crystal, symmetry, case, method, remark, average outward movement of the atoms coordinating the defect site [Å], largest host-atom relaxation distance [Å]
Al₃Ni₂CoRu₂, "R3m, No. 160", "neutral cobalt-on-ruthenium antisite (8-fold site), supercell size: 32 atoms", DFT-r2SCAN, -, -0.036, 0.057
Hf3S2Se2Te2, C2, "neutral Hf vacancy (site 1 of 3), 27-atom cell", r²SCAN+D3(BJ), "doubtful: the cell, or its vacuum, may be too small for this result", 0.087, 0.476